{"formula": "the reaction Rh(acac)(cod)(g) → Rh(s) + 11/2 C2H2(g) + 2 CO(g) + 4 H2(g)", "case": "acac: acetylacetonate, cod: 1,5-cyclooctadiene", "xc": "ωB97M-V with measured sublimation enthalpies", "remark": "this method missed its lab check", "ΔHr at 298 K [eV]": 13.88}